DFT results

compound	system	theory	remark	isotropic hyperfine constant a(²⁹Si) [MHz]	A_dip(²⁹Si) (A∥ = A_iso + 2A_dip) [MHz]
Si	molybdenum interstitial defect, charge +1, spin 1/2, about C3v symmetry, nucleus: Si with 4 Si at 2.35 to 2.46 Å and 1 Mo at 2.72 Å, 2.72 Å from the atom with the most spin, mean of 3 alike	hybrid DFT (HSE06)	sensitive to the k-mesh; the isotropic part lacks core polarization	-9.97	-9.93
beta-SiC	substitutional fluorine impurity at the carbon site, 3C polytype, charge +2, spin 1/2, about C3v symmetry, nucleus: Si with 1 F at 1.82 Å and 3 C at 1.83 Å, 3.54 Å from the atom with the most spin	r2SCAN on HSE06 geometries	probably depends on the cell's size; the isotropic part lacks core polarization	-12.0	-5.33
zinc-blende SiGe	substitutional phosphorus impurity at the germanium site complexed with a vacant silicon site, an ordered alloy, charge -1, spin 1, about C3v symmetry, nucleus: Si with 4 Ge at 2.40 to 2.43 Å, 2.43 Å from the atom with the most spin, mean of 6 alike	DD-PBE0 on HSE06 geometries	the ground state is unsure; the isotropic part lacks core polarization	-15.2	-3.11
beta-Si3N4	substitutional carbon impurity at the nitrogen site complexed with a substitutional phosphorus impurity at the silicon site, charge -1, spin 1/2, on the N site with 3 Si at a mean 1.74 Å, about Cs symmetry, nucleus: Si with 4 N at 1.68 to 1.74 Å, 3.0 Å from the atom with the most spin, mean of 2 alike	hybrid DFT (HSE06)	this charge is never the stable one; the isotropic part lacks core polarization	-89.8	-6.40
sinoite (Si2N2O)	substitutional tin impurity at the silicon site, charge -1, spin 1/2, about C1 symmetry, nucleus: Si with 1 O at 1.64 Å and 3 N at 1.66 to 1.72 Å, 3.09 Å from the atom with the most spin	hybrid DFT (HSE06)	this charge is never the stable one; the isotropic part lacks core polarization	6.20	-0.87
alpha-quartz SiO2	substitutional carbon impurity at the oxygen site complexed with a copper interstitial defect, charge +1, spin 1, about C1 symmetry, nucleus: Si with 3 O at 1.61 to 1.62 Å and 1 C at 1.79 Å, 1.79 Å from the atom with the most spin	r2SCAN on HSE06 geometries	the ground state is unsure; the isotropic part lacks core polarization	23.3	-1.21